[DFT-r2SCAN] Li2Ti3Pd2AuIn3 (I4mm, no. 107), (001) slab: γ_surf = 0.63 J m⁻²
[DFT-PBEsol] BaAl2Ge2 (I4/mmm, no. 139), (104) slab: γ_surf = 0.64 J m⁻²
[r2SCAN+rVV10] HgZn3BeSe5 (P1, no. 1), (3-10) slab: γ_surf = 0.52 J m⁻²
[r2SCAN+rVV10] NaNO2 (Imm2), (110) surface: γ_surf = 0.25 J m⁻²
[DFT-r2SCAN] Hf2N (P4_2/mnm, no. 136), (210) slab: γ_surf = 2.18 J m⁻²
[r2SCAN+rVV10] IrAsS (Pbca, no. 61), (001) slab: γ_surf = 1.28 J m⁻²
[DFT-r2SCAN] BaTl2O (P4/nmm, no. 129), (110) slab: γ_surf = 0.35 J m⁻²
[DFT-r2SCAN] Hf3TiPt4 (Im-3m), (110) surface: γ_surf = 1.38 J m⁻²
[r2SCAN+rVV10] (SF3)(BF4) (I23), (100) surface: γ_surf = 0.04 J m⁻²
[DFT-r2SCAN] Pd5Cu2In2 (P4_2/mnm, no. 136), (110) slab: γ_surf = 1.46 J m⁻²
[DFT-r2SCAN] SiS2 (I4_122, no. 98), (110) slab (remark: may be polar): γ_surf = 0.37 J m⁻²
[DFT-r2SCAN] BaPt3Zn2 (P6/mmm, no. 191), (30-31) slab: γ_surf = 1.22 J m⁻²
[DFT-r2SCAN] RaF2 (Fm-3m), (331) surface: γ_surf = 0.41 J m⁻²
[DFT-r2SCAN] BeCdZn2P4 (P2_1, no. 4), (111) slab: γ_surf = 0.68 J m⁻²
[r2SCAN+D4] Hg7Ge5F18 (P321), (11-20) surface (remark: perhaps lowered by a distortion): γ_surf = 0.21 J m⁻²
[DFT-r2SCAN] VMn7Co4Zn2Ga2 (P-42m, no. 111), (001) slab: γ_surf = 1.98 J m⁻²
[r2SCAN+rVV10] KBaBi (Pnma), (101) surface: γ_surf = 0.51 J m⁻²
[DFT-r2SCAN] KNbO2F2 (Pbcm), (110) surface: γ_surf = 0.43 J m⁻²
[DFT-r2SCAN] Pt5Al2O4 (P3m1, no. 156), (01-11) slab: γ_surf = 1.63 J m⁻²
[DFT-r2SCAN] PtSiS (P2_13, no. 198), (110) slab: γ_surf = 1.52 J m⁻²
[DFT-PBEsol] Ti2CoRu2IrAl2 (R3m, no. 160), (01-15) slab, spin-paired calculation: γ_surf = 3.01 J m⁻²
[r2SCAN+rVV10] CsHg3Cd3GeAs3Se12 (R3, no. 146), (0001) slab (remark: perhaps lowered by a distortion): γ_surf = 0.49 J m⁻²
[DFT-r2SCAN] RbHg3Cd3GeAs3S12 (R3, no. 146), (21-31) slab: γ_surf = 0.40 J m⁻²
[DFT-r2SCAN] LuCuTe2 (P3m1, no. 156), (11-20) slab: γ_surf = 0.54 J m⁻²
[DFT-r2SCAN] K3TlZn2Si2Te8 (P222, no. 16), (010) slab: γ_surf = 0.21 J m⁻²
[DFT-r2SCAN] CoCu2Ga2 (I4/mmm, no. 139), (110) slab: γ_surf = 1.22 J m⁻²
[DFT-r2SCAN] GaSiCN (R3m), (01-18) surface: γ_surf = 2.68 J m⁻²
[DFT-r2SCAN] BaYAlTiO6 (Cm), (010) surface: γ_surf = 1.40 J m⁻²
[DFT-r2SCAN] Bi2TeF4 (R-3m, no. 166), (0001) slab (remark: perhaps lowered by a distortion): γ_surf = 0.33 J m⁻²
[DFT-r2SCAN] Sc3ZnC (Pm-3m, no. 221), (100) slab: γ_surf = 1.26 J m⁻²
[DFT-r2SCAN] In2O3 (Pbcn), (211) surface: γ_surf = 1.41 J m⁻²
[DFT-r2SCAN] IrO3 (P6_322, no. 182), (11-20) slab: γ_surf = 1.29 J m⁻²